Computed values

HSE06 gives MgGeTe2 (space group R-3m) a calculated direct band gap of 1.74 eV, a calculated SOC-corrected band gap of 0.55 eV and a calculated direct band gap with SOC of 1.64 eV.
r²SCAN+rVV10 gives tetragonal InKBrCl (space group P4mm, #99) a calculated direct band gap of 1.70 eV.